DFT results

According to r2SCAN+SOC, a (110) slab of orthorhombic Sc₂Cu₂Sn (space group Cmmm, #65) (11.9 Å film) has an average DOS within approximately ±0.2 eV of the Fermi level of 0.707 states/eV per atom.

At the BEEF-vdW level, a (11-20) slab of rhombohedral Sr₂NiCu (space group R3m, #160) (6.2 Å film) (remark: doubtful: it includes the strain energy of another functional's geometry) shows a specific surface energy of 0.64 J m⁻².

At the r²SCAN level, a magnesium dopant on an indium site (MgIn) in cubic Ti₃In (space group Pm-3n, #223) (1 in 8) shows an average DOS within approximately ±0.4 eV of the Fermi level of 1.341 states/eV per atom.

At the PBEsol level, rhombohedral RbAmO₂F₂ (space group R-3m, #166) shows an elastic constant C44 of 27.72 GPa, a maximum local spin moment of 3.393 Bohr magnetons, a VRH Poisson's ratio of 0.293, a longitudinal wave velocity of the polycrystalline aggregate of 3.628 km/s, an aggregate shear-wave velocity VS of 1.962 km/s and a θD from the mean sound velocity of 253.4 K.